Computed values

1. ordered Mg0.25Cd0.25Zn0.5S [P3m1, no. 156]: PET-OMAD-S (machine-learned potential) elastic modulus C44 19.76 GPa
2. WPb2 [P6222, no. 180]: PET-OMAD-S (machine-learned potential) elastic modulus C44 37.00 GPa, Voigt-Reuss-Hill Poisson ratio ν_VRH 0.343, longitudinal sound velocity v_l (polycrystalline) 3.271 km s⁻¹, shear sound speed (polycrystalline) 1.600 km s⁻¹, Debye temperature (elastic) 191.7 K
3. ZrTaN2 [P-6m2, no. 187]: MACE-MPA-0 (machine-learned potential) elastic modulus C44 131.6 GPa, Voigt-Reuss-Hill Poisson ratio ν_VRH 0.281, longitudinal sound velocity v_l (polycrystalline) 6.713 km s⁻¹, shear sound speed (polycrystalline) 3.705 km s⁻¹, Debye temperature (elastic) 546.8 K
4. In3Al4P3As4 [R3m, no. 160]: PET-OMat-S (machine-learned potential) elastic modulus C44 30.43 GPa
5. ordered Sc0.5In0.5N [P3m1, no. 156]: PET-MAD-S 1.6 (machine-learned potential) elastic modulus C44 54.28 GPa, Voigt-Reuss-Hill Poisson ratio ν_VRH 0.341, longitudinal sound velocity v_l (polycrystalline) 6.108 km s⁻¹, shear sound speed (polycrystalline) 3.002 km s⁻¹, Debye temperature (elastic) 407.2 K
6. LaScB2Se6 [R-3, no. 148]: MACE-MPA-0 (machine-learned potential) elastic modulus C44 16.32 GPa, Voigt-Reuss-Hill Poisson ratio ν_VRH 0.358, longitudinal sound velocity v_l (polycrystalline) 4.046 km s⁻¹, shear sound speed (polycrystalline) 1.905 km s⁻¹, Debye temperature (elastic) 216.2 K
7. TiMoS4 [P-6m2, no. 187], on the lattice of WMoS4: PBE+D3(BJ) elastic modulus C44 8.79 GPa
8. ordered In1.5Al1.5N2As [P3m1, no. 156]: MACE-MPA-0 (machine-learned potential) elastic modulus C44 39.43 GPa, Voigt-Reuss-Hill Poisson ratio ν_VRH 0.331, theoretical Vickers hardness (H_v, empirical model) 5.786 GPa, longitudinal sound velocity v_l (polycrystalline) 5.462 km s⁻¹, shear sound speed (polycrystalline) 2.747 km s⁻¹, Debye temperature (elastic) 355.3 K
9. BaVO3 [Pm-3m]: DFT (PBE) elastic modulus C44 127.9 GPa, Voigt-Reuss-Hill Poisson ratio ν_VRH 0.220, longitudinal sound velocity v_l (polycrystalline) 6.781 km s⁻¹, shear sound speed (polycrystalline) 4.065 km s⁻¹, Debye temperature (elastic) 574.9 K
10. Ru2Ni [P-3m1]: MACE-MPA-0 (machine-learned potential) elastic modulus C44 100.9 GPa, Voigt-Reuss-Hill Poisson ratio ν_VRH 0.272, longitudinal sound velocity v_l (polycrystalline) 6.212 km s⁻¹, shear sound speed (polycrystalline) 3.479 km s⁻¹, Debye temperature (elastic) 488.4 K
11. Li2InGa2As [P3m1, no. 156]: PET-OMAD-S (machine-learned potential) elastic modulus C44 17.08 GPa
12. PbSi5N8 [F-43m, no. 216]: GFN1-xTB (tight binding) elastic modulus C44 151.9 GPa
13. Ca4GaSb [R-3m, no. 166]: PET-MAD-S 1.6 (machine-learned potential) elastic modulus C44 22.06 GPa
14. TlAlPAs [P3m1, no. 156]: RPBE (remark: doubtful) elastic modulus C44 22.96 GPa, Voigt-Reuss-Hill Poisson ratio ν_VRH 0.284, longitudinal sound velocity v_l (polycrystalline) 4.023 km s⁻¹, shear sound speed (polycrystalline) 2.208 km s⁻¹, Debye temperature (elastic) 245.9 K
15. Cd6S5Se [P3m1]: Stillinger-Weber (force field) elastic modulus C44 36.97 GPa, Voigt-Reuss-Hill Poisson ratio ν_VRH 0.229, longitudinal sound velocity v_l (polycrystalline) 4.745 km s⁻¹, shear sound speed (polycrystalline) 2.815 km s⁻¹, Debye temperature (elastic) 316.1 K
16. TiN: DFT (PBE) elastic modulus C44 166.9 GPa, Voigt-Reuss-Hill Poisson ratio ν_VRH 0.225, longitudinal sound velocity v_l (polycrystalline) 9.938 km s⁻¹, shear sound speed (polycrystalline) 5.923 km s⁻¹, Debye temperature (elastic) 918.9 K [experiment: C44 163 GPa (cubic), Poisson's ratio 0.19 (cubic), longitudinal speed of sound 9.4 km/s (Brillouin scattering), transverse speed of sound 5.72 km/s (Brillouin scattering), Debye temperature 650 K]